DFT results

Within transition-state theory on r2SCAN+rVV10, the etch step (*Si)2Si(OH)2 + H2O(g) + H2O(g) → (*Si)Si(OH)3 + *SiH + H2O(g) (H2O breaking the Si-Si back bond, with a second H2O as the proton's relay; once the site has reacted with 1 H2O) on Si(100) 2×1 with both atoms of every dimer bearing one H (A = 1.18 nm² per surface cell) (remark: this method missed its lab check on barriers) is found to have a common logarithm of the elementary-step rate constant in s⁻¹ at 25 °C, referenced to the adsorbed state of -11.7, a common logarithm of the elementary-step rate constant in s⁻¹ at 250 °C, referenced to the adsorbed state of -2.0 and a common logarithm of the elementary-step rate constant in s⁻¹ at 600 °C, referenced to the adsorbed state of 3.2.
The reaction H* + H* → H2(g) (recombinative desorption) at neighbouring atoms of two dimers in one row (Si-H and Ge-H) on otherwise clean Si(001)-2×1 (2.36 nm² cell) was studied in transition-state theory on RPBE//r2SCAN+rVV10 (remark: r2SCAN+rVV10 missed its lab check on barriers; the reference surface relaxed to a lower form), where its log10(k/s⁻¹) at 400 °C equals 1.1, its log10(k/s⁻¹) at 600 °C equals 4.0, its log10(k/s⁻¹) at 800 °C equals 5.7 and its log10(k/s⁻¹) at 1000 °C equals 7.0.
The reaction O-H* + AlMe3 → O-AlMe2* + CH4 (first ligand exchange) on alpha-cristobalite SiO$_2$ (101) surface, single silanol coverage 4.9 /nm² (lateral cell area of 1.63 nm²) was studied in transition-state theory on ωB97M-V//r2SCAN+rVV10 (remark: r2SCAN+rVV10 missed its lab check on barriers), where its log k (base 10, s⁻¹) referenced to the adsorbed state, T = 400 °C equals 9.2.
Within transition-state theory on RPBE//r2SCAN+rVV10, the reaction H* + H* → H2(g) (recombinative desorption) at the two atoms of one dimer (Ge-H and Ge-H) on clean Ge(001)-(2×1) apart from the reaction site (lateral cell area of 2.56 nm²) (remark: r2SCAN+rVV10 missed its lab check on barriers; a higher saddle may lie on the way; other bonds change too; the surface rearranged as it relaxed) is found to have a log10(k/s⁻¹) at 300 °C of -0.9, a log10(k/s⁻¹) at 400 °C of 1.3 and a log10(k/s⁻¹) at 500 °C of 2.9.
Within transition-state theory on RPBE//r2SCAN+rVV10, the reaction PH3(g) → PH2* + H* (dissociative adsorption) at the two atoms of one dimer (bare Si and bare Si) on clean Si(001)-2×1 with a single Sn atom at the nearest non-bonded equivalent surface site (lateral cell area of 2.36 nm²) (remark: r2SCAN+rVV10 missed its lab check on barriers; the adsorbed state is at another site) is found to have a log k (base 10, s⁻¹) referenced to the adsorbed state, T = 400 °C of 6.9, a log k (base 10, s⁻¹) referenced to the adsorbed state, T = 600 °C of 8.2, a log k (base 10, s⁻¹) referenced to the adsorbed state, T = 800 °C of 9.0 and a log k (base 10, s⁻¹) referenced to the adsorbed state, T = 1000 °C of 9.6.
Within transition-state theory on rev-vdW-DF2//r2SCAN+rVV10, the reaction P (adatom) + Si (top layer) → P (top layer) + Si (adatom) (an adatom's exchange into the top layer) on clean Si$_{0.75}$Ge$_{0.25}$(001)-(2×1) with a$_{in}$-plane = a_Si (ε = −1.0%) (lateral cell area of 2.36 nm²) (remark: not checked against measurements; one random arrangement of the alloy) is found to have a log10(k/s⁻¹) at 400 °C of 6.5, a log10(k/s⁻¹) at 600 °C of 8.1, a log10(k/s⁻¹) at 800 °C of 9.1 and a log10(k/s⁻¹) at 1000 °C of 9.8.
Within transition-state theory on r2SCAN+rVV10, the etch step (*N)3Si(NH2) + HF(g) + HF(g) → (*N)2SiF(NH2) + *NH + HF(g) (HF breaking the Si-N back bond, with a second HF as the proton's relay) on (10-10) surface of β-Si$_3$N$_4$ terminated by NH$_2$ (4.5 nm⁻²) and NH (4.5 nm⁻²) (1.32 nm² slab model) (remark: this method missed its lab check on barriers; a higher saddle may lie on the way; a lower adsorbed state, with the proton already passed, may exist; a lower path may exist; a proton is already shared or passed in the adsorbed state; the saddle covers only a later part of the step) is found to have a decadic logarithm of the barrier-crossing rate constant in s⁻¹ from the adsorbed state at 25 °C of -21.3, a decadic logarithm of the barrier-crossing rate constant in s⁻¹ from the adsorbed state at 250 °C of -6.5 and a decadic logarithm of the barrier-crossing rate constant in s⁻¹ from the adsorbed state at 600 °C of 1.5.